Within r2SCAN meta-GGA, MgRhAl2 (Cmcm) is found to have a mean Bader basin volume (Mg) of 6.3 Å³, a mean Bader basin volume (Rh) of 35.8 Å³ and a mean Bader basin volume (Al) of 12.3 Å³.
BaCu2Sb4 (Fddd) was studied in r2SCAN+rVV10, where its mean Bader basin volume (Ba) equals 31.1 Å³, its mean Bader basin volume (Cu) equals 17.9 Å³ and its mean Bader basin volume (Sb) equals 33.2 Å³.
Within r2SCAN meta-GGA, Mg2Rh5AgB2 (P4/mbm) is found to have a mean Bader basin volume (Mg) of 5.6 Å³, a mean Bader basin volume (Rh) of 18.5 Å³, a mean Bader basin volume (Ag) of 15.5 Å³ and a mean Bader basin volume (B) of 7.1 Å³.
Within r2SCAN+rVV10, Tl6IBr3F2 (C2/m) is found to have a mean Bader basin volume (Tl) of 29.4 Å³, a mean Bader basin volume (I) of 42.1 Å³, a mean Bader basin volume (Br) of 33.6 Å³ and a mean Bader basin volume (F) of 15.3 Å³.
ZrPt2Au (I-4m2) was studied in r2SCAN meta-GGA, where its mean Bader basin volume (Zr) equals 12.0 Å³, its mean Bader basin volume (Pt) equals 18.7 Å³ and its mean Bader basin volume (Au) equals 18.0 Å³.
Within r2SCAN meta-GGA, LiLa3SiS7 (P63) is found to have a mean Bader basin volume (Li) of 3.5 Å³, a mean Bader basin volume (La) of 20.8 Å³, a mean Bader basin volume (Si) of 5.4 Å³ and a mean Bader basin volume (S) of 28.4 Å³.
Within r2SCAN meta-GGA, Sc2GeSe (R-3m) is found to have a mean Bader basin volume (Sc) of 11.5 Å³, a mean Bader basin volume (Ge) of 30.5 Å³ and a mean Bader basin volume (Se) of 30.1 Å³.
Within r2SCAN+U, Ba2Cu2SbO6 (C2/m) is found to have a mean Bader basin volume (Ba) of 23.0 Å³, a mean Bader basin volume (Cu) of 12.3 Å³, a mean Bader basin volume (Sb) of 9.1 Å³ and a mean Bader basin volume (O) of 13.7 Å³.
Within r2SCAN+rVV10, KSn2P2 (R-3m) is found to have a mean Bader basin volume (K) of 21.3 Å³, a mean Bader basin volume (Sn) of 23.7 Å³ and a mean Bader basin volume (P) of 30.6 Å³.
Within r2SCAN meta-GGA, Ba2TbReO6 (Fm-3m) is found to have a mean Bader basin volume (Ba) of 22.8 Å³, a mean Bader basin volume (Tb) of 13.2 Å³, a mean Bader basin volume (Re) of 10.0 Å³ and a mean Bader basin volume (O) of 13.3 Å³.
Within r2SCAN meta-GGA, Ca2Pd2Cu (Fdd2) is found to have a mean Bader basin volume (Ca) of 14.5 Å³, a mean Bader basin volume (Pd) of 26.7 Å³ and a mean Bader basin volume (Cu) of 20.8 Å³.
Within r2SCAN+rVV10, CaSn3Se4 (Pm) is found to have a mean Bader basin volume (Ca) of 14.4 Å³, a mean Bader basin volume (Sn) of 23.9 Å³ and a mean Bader basin volume (Se) of 32.2 Å³.
Within r2SCAN+U, LaNiTeO6 (C2) is found to have a mean Bader basin volume (La) of 19.2 Å³, a mean Bader basin volume (Ni) of 7.6 Å³, a mean Bader basin volume (Te) of 8.5 Å³ and a mean Bader basin volume (O) of 13.9 Å³.
Within r2SCAN meta-GGA, SrAg2GaAl (Imm2) is found to have a mean Bader basin volume (Sr) of 19.8 Å³, a mean Bader basin volume (Ag) of 25.0 Å³, a mean Bader basin volume (Ga) of 24.6 Å³ and a mean Bader basin volume (Al) of 16.2 Å³.
Within r2SCAN+rVV10, C2H6Br2SSe (P21/c) is found to have a mean Bader basin volume (C) of 10.6 Å³, a mean Bader basin volume (H) of 5.9 Å³, a mean Bader basin volume (Se) of 25.8 Å³, a mean Bader basin volume (S) of 19.6 Å³ and a mean Bader basin volume (Br) of 37.6 Å³.
Pt2MnGa (I4/mmm) was studied in r2SCAN meta-GGA, where its mean Bader basin volume (Pt) equals 18.7 Å³, its mean Bader basin volume (Mn) equals 9.9 Å³ and its mean Bader basin volume (Ga) equals 11.2 Å³.
Li3Sn2 (P21/m) was studied in r2SCAN meta-GGA, where its mean Bader basin volume (Li) equals 4.1 Å³ and its mean Bader basin volume (Sn) equals 43.5 Å³.
RbTlHg2Cl6 (C2/c) was studied in r2SCAN+rVV10, where its mean Bader basin volume (Rb) equals 26.5 Å³, its mean Bader basin volume (Tl) equals 29.2 Å³, its mean Bader basin volume (Hg) equals 23.4 Å³ and its mean Bader basin volume (Cl) equals 31.3 Å³.
SrFeCl4 (I4122) was studied in r2SCAN+U+rVV10, where its mean Bader basin volume (Sr) equals 18.4 Å³, its mean Bader basin volume (Fe) equals 13.8 Å³ and its mean Bader basin volume (Cl) equals 34.5 Å³.
Y2PdPt (Pmc21) was studied in r2SCAN meta-GGA, where its mean Bader basin volume (Y) equals 15.7 Å³, its mean Bader basin volume (Pd) equals 27.2 Å³ and its mean Bader basin volume (Pt) equals 30.0 Å³.
MgSnSi4O10 (P4/ncc) was studied in r2SCAN meta-GGA, where its mean Bader basin volume (Mg) equals 5.3 Å³, its mean Bader basin volume (Sn) equals 22.7 Å³, its mean Bader basin volume (Si) equals 2.7 Å³ and its mean Bader basin volume (O) equals 16.6 Å³.
FrLi3I4 (Pm) was studied in r2SCAN+rVV10, where its mean Bader basin volume (Fr) equals 45.0 Å³, its mean Bader basin volume (Li) equals 4.1 Å³ and its mean Bader basin volume (I) equals 58.2 Å³.
Within r2SCAN+rVV10, FrCeAgS3 (Cmcm) is found to have a mean Bader basin volume (Fr) of 40.5 Å³, a mean Bader basin volume (Ag) of 19.6 Å³, a mean Bader basin volume (Ce) of 18.5 Å³ and a mean Bader basin volume (S) of 30.1 Å³.
Within r2SCAN meta-GGA, Ba2Zn3GaGe4 (P-4m2) is found to have a mean Bader basin volume (Ba) of 25.6 Å³, a mean Bader basin volume (Zn) of 16.9 Å³, a mean Bader basin volume (Ga) of 18.9 Å³ and a mean Bader basin volume (Ge) of 24.5 Å³.